Computed values

| Crystal | Space group | Method | Theoretical band-gap energy [eV] |
|---|---|---|---|
| Fe2Pd3Ni3 | Pm | AM05 | 0.00 |
| InAl3BN5 | Cm | SCAN | 2.67 |
| Cd6BeTe7 | R3m | PBEsol | 0.76 |
| Sr2PdCoSi2 | P-4m2 | PBEsol | 0.00 |